Computed values

DFT-r2SCAN run on sapphire (alumina), Al-site Ag (Ag(Al)), charge -2, atom: Al with 6 O at 1.87 to 1.95 Å, 3.0 Å from the defect finished: ground-state q_Bader(Al) = 2.51 e, Δq_Bader(Al) relative to the pristine bulk = 0.00 e
r²SCAN-D4//ωB97X-D3(BJ) run on the gas-phase dissociative electron attachment e⁻ + AsH2I → AsH2⁻ + I (remark: not checked against measurements) finished: 0 K thermochemical limit for the reaction = 0.88 eV
r²SCAN with half a core hole run on a-InGaZnO4, O atom (of a hydroxyl; neighbours Ga at 1.88 Å (which has 4 O), Zn at 2.06 Å (5 O); H at 0.992 Å; 0.99 Å from the defect) at interstitial H (charge +1; as a hydroxyl; nearest metals Zn at 2.3 Å, Ga at 2.4 Å, Zn at 2.8 Å, In at 3.0 Å and Ga at 3.1 Å), 1 eV broadening, energy scale calibrated to ZnO's measured peak (remark: not checked against measurements; a learned potential made the glass; the structure isn't a minimum in HSE06; includes a lasting rearrangement of the glass) finished: maximum cross-section σ_max of the 1st of 3 O K-edge absorption peaks = 0.88 Mb, peak absorption cross section at the oxygen K edge (2nd peak out of 3) = 1.05 Mb, O K-edge XANES peak cross-section (peak 3 of 3) = 1.47 Mb
r²SCAN molecular dynamics run on pristine copper (111) surface, one impact of a neutral 25 eV H atom, incident along the normal, on a line that passes 0.71 Å from Cu at the top and 1.90 Å from Cu at the top, slab at 0 K, depths below the host's highest atom, negative above it (remark: the slab is thin for this impact; one trajectory, not a mean; leaves out the loss to the electrons, which may be larger) finished: projectile depth d(t = 0.1 fs) = -2.76 angstrom, projectile depth d(t = 1 fs) = -2.13 angstrom, projectile depth d(t = 1.9 fs) = -1.50 angstrom, projectile depth d(t = 2.8 fs) = -0.87 angstrom, projectile depth d(t = 3.8 fs) = -0.27 angstrom, projectile depth d(t = 4.8 fs) = 0.20 angstrom
transition-state theory on rev-vdW-DF2//r²SCAN+rVV10 run on β-Si3N4(0001) surface with 6.0 NH2/nm² and 6.0 NH/nm², reaction N-H* + Ti(NMe2)4 → N-Ti(NMe2)3* + HNMe2 (first ligand exchange), 1.50 nm² cell (remark: r2SCAN+rVV10 missed its lab check on barriers) finished: log10 of the surface reaction rate constant in s⁻¹, starting from the adsorbed state, at 100 °C = -2.4, log10 of the surface reaction rate constant in s⁻¹, starting from the adsorbed state, at 200 °C = 0.8, log10 of the surface reaction rate constant in s⁻¹, starting from the adsorbed state, at 300 °C = 2.9, log10 of the surface reaction rate constant in s⁻¹, starting from the adsorbed state, at 400 °C = 4.4
HSE06-D3(BJ)//r²SCAN+rVV10 run on AlN(10-10) passivated with NH2 on Al and H on N, one on each top-layer atom, reaction N-H* + AlMe2Cl → N-AlMeCl* + CH4 (first ligand exchange), 0.93 nm² cell (remark: not checked against measurements) finished: reactant adsorption energy (negative if bound) = -1.93 eV, E_rxn (separated products vs. separated reactants) = -2.73 eV, energy of reaction from isolated reactants to isolated products, at the best site identified = -3.02 eV, E(adsorbed products) − E(separated reactants), before desorption = -2.86 eV, E_des (product) = 0.13 eV
PBE0-D3(BJ)//ωB97X-D3(BJ) run on gas-phase dissociative ionization e⁻ + MoCl4(NMe2) → MoCl4⁺ + NMe2 + 2 e⁻ (remark: not checked against measurements) finished: 0 K thermochemical limit for the reaction = 10.52 eV
HSE06-D3(BJ)//r²SCAN+rVV10 with a CCSD(T) cluster correction run on OH-terminated amorphous SiO2 (4.1 OH nm⁻²), etch step (*O)2SiF2 + H(g) → (*O)SiF2• + *OH (H• breaking the Si-O back bond, from the O side; once the site has reacted with 1 HF), at a site with one Si that starts bonded to F at 1.57, F at 1.58, O at 1.60 and O at 1.61 Å, whose 1.61 Å bond breaks, 1.45 nm² cell (remark: this method missed its lab check on barriers; a lower path may exist; one patch of a glass that a learned potential made; one site of one small amorphous model; semilocal DFT tends to lower or remove radicals' barriers; the surface is metastable, as it has a lower form) finished: barrier height ΔE‡ above the adsorbed pre-reaction complex = 1.77 eV, transition-state energy minus the sum of the isolated reactant energies = 1.76 eV, reverse barrier = 1.13 eV, overall energy barrier (largest rise from any state to a later one) = 1.77 eV
RPBE//rev-vdW-DF2 run on dissociation of adsorbed cyclo[CH2CH2CH2CH2CH] into cyclo[CH2CH2CH2CHCH]* and H* on Al/Ni-terminated NiAl(110) finished: Ea from the adsorbed reactant = 0.62 eV
PBE0-D3(BJ) on r²SCAN+rVV10 geometries run on amorphous SiBCN with 8 at.% H (Si28B24N54C8H10 model), one triplet O2 molecule, at one cell's lowest site, centred 2.82 Å from the nearest atom of the undisturbed glass, closest contact O to H 2.57 Å (remark: not checked against measurements; the glass is a bond-switching model; the search can miss sites where the gas takes an electron or reacts) finished: E(host + dissolved gas) − E(host) − E(free gas) = -0.27 eV
rev-vdW-DF2 run on RuO(CH2CHCHCH2)/Ru(0001) (remark: this method missed its lab check) finished: formation energy referenced to solid Ru and gas-phase CH4, H2O and H2 = 3.39 eV
ωB97M-V/SMD//B3LYP-D4 run on Si-N cleavage reaction in silicon nitride wet etching by aqueous H2PO4⁻ (model cluster SiF3-N(SiH3)2), 3 further explicit waters, etchant at 1 mol/L, associative path (remark: this method missed its lab check; the vibrations don't confirm a saddle) finished: ΔG(TS5) vs. separated reactants (H transfer, 25 °C) = -13.4 kJ mol⁻¹
HSE06 on r²SCAN geometries run on amorphous In-Ga-Zn-O (In:Ga:Zn = 2:1:2), O atom (bonded to 2 In and 1 Ga; 3.91 Å from the defect) at interstitial H (charge +1; as a hydroxyl; nearest metals Ga at 2.3 Å, Ga at 2.5 Å, Zn at 2.7 Å, Ga at 3.3 Å and In at 3.3 Å) (remark: such values missed their lab check; a learned potential made the glass; includes a lasting rearrangement of the glass) finished: ¹⁷O quadrupolar coupling constant C_Q = 4.43 MHz
CCSD(T)//ωB97X-D3(BJ) run on gas-phase negative ion formation via e⁻ + SiF3Br → SiF2Br⁻ + F (remark: not checked against measurements) finished: 0 K thermochemical limit for the reaction = 4.14 eV
r²SCAN+rVV10 run on bare, unpassivated (-111) surface of the monoclinic polymorph of ZrO2, Si atom (in H6NSi2; bonded to 3 H and N; one of 2 alike) of reacted trisilylamine (split into SiH3 (on O) and H6NSi2 (on Zr)), coverage 0.75 per nm² (remark: other products may be lower) finished: length of the shortest silicon–hydrogen bond = 1.48 angstrom, longest Si–H bond = 1.51 angstrom, d_Si-N = 1.71 angstrom, perpendicular height above the outermost heavy atom of the adsorbate-free substrate = 1.8 angstrom
ωB97M(2)//PBE0-D3(BJ) run on the gas-phase reaction GaH2(CF3) → GaH + CHF3 (remark: not checked against measurements) finished: ΔH(298 K) of reaction = 34.1 kJ mol⁻¹